the Mo(110) surface reaction H* + Zn(C2H5)* → C2H6* + Zn* was studied in optB88-vdW//rev-vdW-DF2 (remark: the same calculation in rev-vdW-DF2 missed its lab check; only an estimate, as no saddle converged), where its ETS − EIS, with the reactants adsorbed separately as the initial state equals 1.10 eV.
the CH3CH* + O* → CH2CH* + OH* step on the (111) surface of Rh was studied in r2SCAN+rVV10//rev-vdW-DF2 (remark: the same calculation in rev-vdW-DF2 missed its lab check; the slab's lower magnetic state isn't used), where its ETS − EIS, with the reactants adsorbed separately as the initial state equals 1.45 eV.